KTbSiS4 in P21 by r2SCAN+rVV10 shifted to the HSE06 gap → zero-frequency electronic refractive index 2.16, ε∞ 4.66, index of refraction at 589 nm 2.24, optical birefringence (λ → ∞) 0.081, optical birefringence at 589 nm 0.096, Vd 21
trigonal Br6 Ir1 Mn1 in P-31m, trigonal by r2SCAN+U+rVV10 → intensity reflection coefficient at 450 nm 19 %, intensity reflection coefficient at 550 nm 16 %, intensity reflection coefficient at 633 nm 12 %, intensity reflection coefficient at 650 nm 12 %
Nb5Pt4Au in P4/mmm by r2SCAN → average QTAIM atomic volume of Nb 13.5 Å3, average QTAIM atomic volume of Pt 19.1 Å3, average QTAIM atomic volume of Au 19.8 Å3
hexagonal Al3 P1 Zr5 in P6_3/mcm, hexagonal by r2SCAN → abs. cross section per particle volume (small sphere in water, 400–700 nm) 17 μm²/μm³, abs. cross section per particle volume (small sphere in water, 700–1350 nm) 5.0 μm²/μm³
Zr5Sb3 in P63/mcm by r2SCAN → Curie temperature 84 K, mean-field estimate of the ordering temperature 118 K, Weiss constant θ 118 K, magnon bandwidth 191 meV
monoclinic Cl12 Cu1 Mn5 in C2/m, monoclinic by r2SCAN+U+rVV10 → site-averaged Cu spin moment (incl. induced contributions) 1 μB
tetragonal Co5 Fe2 Ni1 in I4/mmm, tetragonal by r2SCAN → intensity reflection coefficient at 450 nm 55 %, intensity reflection coefficient at 550 nm 62 %, intensity reflection coefficient at 633 nm 64 %, intensity reflection coefficient at 650 nm 64 %
AuSb2Xe2F12 in P-1 by r2SCAN+rVV10 → calculated lowest direct bandgap 1.08 eV, calculated band gap including spin-orbit coupling 0.98 eV
Sr2Pd4AgBi3 in P-4m2 by r2SCAN+rVV10 → electron occupation of the 4d subshell per palladium atom 9.5, centroid of the occupied Pd 4d PDOS (EF = 0) -2.94 eV, electron occupation of the 4d subshell per silver atom 9.9, centroid of the occupied Ag 4d PDOS (EF = 0) -4.59 eV, electron occupation of the 6s subshell per bismuth atom 1.7, centroid of the occupied Bi 6s PDOS (EF = 0) -11.39 eV
TmCrB4 in Pbam by r2SCAN → bulk elastic modulus 212 GPa
La3BC3 in Cmcm by r2SCAN → E_form -0.4 eV per atom
rhombohedral K6 Np1 O6 in R-3, rhombohedral by r2SCAN+U → magnetization M 0.1 μB/atom
monoclinic Mo1 O12 Rb2 U3 in C2/m, monoclinic by r2SCAN+U → Curie temperature 32 K, mean-field estimate of the ordering temperature 46 K, Weiss constant θ 46 K, magnon bandwidth 26 meV, spin wave stiffness parameter Dsw 82 meV Å², A_exch 0.20 pJ/m
tetragonal C1 In2 La4 in I4_1/amd, tetragonal by r2SCAN → crystallographic density Dx 6.51 g/cm^3
La2PdSi2 in C2/m by r2SCAN → interband contribution to ε2 at 0.5 eV 52, interband contribution to ε2 at 0.75 eV 29, interband contribution to ε2 at 1 eV 20, interband contribution to ε2 at 1.25 eV 18, interband contribution to ε2 at 1.5 eV 17, interband contribution to ε2 at 2 eV 17
orthorhombic Se4 Si1 Sr2 in Ama2, orthorhombic by r2SCAN+rVV10 → zz component of the Si electric-field-gradient tensor in its principal axis system 0.53 ×10²¹ V/m², asymmetry parameter of the electric field gradient at Si 0.94